Computed values

Within DFT (r2SCAN), Cr2MgSe4 (Fd-3m) is found to have a cell volume per atom of 22 Å^3/atom.
NiPS (P2/c) was studied in hybrid DFT (HSE06), where its calculated band-gap energy equals 1.7 eV.
SnPtDy (P-62m) was studied in DFT (r2SCAN), where its modulus of rigidity equals 60.1 GPa and its elastic modulus equals 155 GPa.
Within DFT (r2SCAN), C15 Pd2Ca (Fd-3m) is found to have a ρ of 7.45 g/cm3, an E_coh per atom of 4.14 eV/atom and a density of states at the Fermi level of 0.55 per eV per atom.
FeMn2O3F (R-3m) was studied in r2SCAN+U, where its E_f equals -2.0 eV/atom.
CsRbCr2Br6 (Pc) was studied in r2SCAN+rVV10, where its maximum local moment m_max equals 3.52 μB, its magnetization equals 0.00 T and its ferromagnetic stabilization energy relative to the lowest competing magnetic order equals -2.4 meV per magnetic atom.
Within r2SCAN+U+rVV10 fit to orders, Monte Carlo, spinel Fe2MnO4 (transition: Curie) is found to have a TC from Jij fitted to energies of spin configurations of 552 K. In the lab, it shows a Curie temperature of 573 K (spinel, about 20% inverse).
Within hybrid DFT (HSE06), RbCsO (R-3m) is found to have a calculated band-gap energy of 1.7 eV.